Simulation summary

interstitial N at the Σ3 (111)[1-10] symmetric tilt grain boundary in IrAl with the CsCl structure, one segregated atom for every 0.62 nm² of boundary / GGA-PBEsol (remark: not checked against measurements) / E_seg at the most stable site, relative to a bulk IrAl interstitial site (negative = bound) -2.35 eV